Computed values

We ran PET-OMat-S (machine-learned potential) on lanthanum bismuth scandium oxide (LaBi2ScO6) (R3, #146) and found that its elastic tensor component C44 is 37.60 GPa, its VRH Poisson's ratio is 0.365, its polycrystalline longitudinal sound velocity is 3.860 km s⁻¹, its polycrystalline transverse sound velocity is 1.778 km s⁻¹ and its Θ_D (elastic) is 237.1 K.